Simulation summary

Calculations on an O atom (bonded to 1 In and 2 Ga; 3.55 Å from the defect) at interstitial H (charge +1; as a hydroxyl; nearest metals Ga at 2.4 Å, Ga at 2.4 Å, Ga at 2.8 Å, Zn at 2.9 Å and Ga at 3.0 Å) in a-InGaZnO (In:Ga:Zn = 1:4:1) with LAK on r²SCAN geometries (remark: such values missed their lab check; a learned potential made the glass) yield a ¹⁷O quadrupole coupling constant (C_Q) of 5.85 MHz. Calculations on the C_O-Sc_Hf associate in m-HfO₂ (charge +1, spin 1, on the O site with 3 Hf at a mean 2.08 Å, about C1 symmetry, nucleus: Hf with 7 O at 2.03 to 2.32 Å, 3.16 Å from the atom with the most spin) with DFT-HSE06 (remark: the ground state is unsure; the isotropic part lacks core polarization) yield an isotropic hyperfine coupling constant of ¹⁷⁷Hf of 17.0 MHz and a ¹⁷⁷Hf anisotropic hyperfine parameter b (A∥ = a + 2b) of 1.18 MHz. Calculations on interstitial hydrogen near the interface of a HfO₂ layer on In-terminated InAs(001) (2.1 Å into the InAs from interface 1, the upper cation-terminated (001) face of InAs against HfO2, bonded to 1 As at charge +1, bonded to 1 In at charge -1) with TASK (remark: one site in one model; the same calculation in HSE06 missed its lab check) yield an effective electron correlation energy, U_eff, of the defect in charge state 0 of -0.55 eV. With HSE06 on r²SCAN geometries, we obtain for a Ga atom (bonded to 4 O; 3.40 Å from the defect) at an O vacancy holding one H (charge +1; as H on metal; the missing O was bonded to 3 Ga; nearest metals Ga at 1.9 Å, Ga at 2.2 Å, Ga at 2.6 Å, Ga at 2.7 Å and Ga at 2.9 Å) in Ga₂O₃ (amorphous) (remark: such values missed their lab check; a learned potential made the glass) a ⁷¹Ga quadrupolar coupling constant C_Q of 18.8 MHz. Calculations on an O atom (of a hydroxyl; neighbours Ga at 1.90 Å (which has 4 O), Zn at 2.11 Å (5 O), Zn at 2.14 Å (5 O); H at 1.000 Å; 1.0 Å from the defect) at interstitial H (charge +1; as a hydroxyl; nearest metals Ga at 2.3 Å, Zn at 2.4 Å, Ga at 2.5 Å, Ga at 2.5 Å and Zn at 2.6 Å) in amorphous Ga-Zn oxide (Ga:Zn = 2:1) with DFT-r2SCAN (remark: not checked against measurements; a learned potential made the glass; without the cell's charged background, about 0.2 eV higher per unit of positive charge; with the core hole its sign may differ) yield an initial-state contribution to the O 1s binding energy shift from the average over O atoms in the defect-free film of 0.26 eV and an initial-state contribution to the O 1s binding energy shift, referenced to the same atom with no defect present of 1.64 eV. With r²SCAN ΔSCF, we obtain for an O atom (bonded to 1 Si at 1.64 Å and 2 W at 2.07 to 2.20 Å; 2.5 Å from the defect's centre; 1.6 Å into the amorphous SiO2 from the electrode's outer plane) at a W vacancy (in the electrode's outer plane) in a stack of metal-insulator-metal stack (amorphous SiO₂, W(110) electrodes, O excess of 1.8 atoms/nm²) (remark: atoms' shifts narrowly missed their lab check; one small model of the interface; the stack has a lower, rebuilt form; the shift's zero is unsure by a few tenths of an eV) an E_B(O 1s) − ⟨E_B⟩(O 1s in defect-free amorphous SiO₂, 3–5.5 Å from the metal) of -1.18 eV. With rev-vdW-DF2, we obtain for the band of the antisymmetric Si-C stretch of CH3 bonded to Si (mixed with the rock of CH3 bonded to Si; 2 modes per cell) at the reacting site after the step N-H* + SiMe3(NMe2) → N-SiMe3* + HNMe2 on AlN(101̄0) passivated with one NH₂ group on every outermost Al and one H atom on every outermost N (slab model with a cell area of 0.9 nm²) (remark: the product may have lower forms) an avg. bond length (stretching bonds) of 1.887 angstrom. With r²SCAN+rVV10, we obtain for a free-standing (101) film of 6 cation layers cut from tetragonal (P42/nmc) ZrO2 (indexed on a 3.6 × 3.6 × 5.2 Å cell, bare, doped with 2 Sm for Zr and 1 O vacancy per 45 Å² cell, dopants in the outermost cation layer) (remark: not checked against measurements) a mean effective co-ordination number of samarium of 6.2, an average bond length d_avg at the Sm site of 2.344 angstrom, an average q_Bader(Sm) of 2.15 e, a Sm–Sm nearest-neighbour separation of 3.64 angstrom, a separation of the closest Sm–V_O pair of 2.23 angstrom and an avg. bond-vector change (far from dopants) of 0.03 angstrom.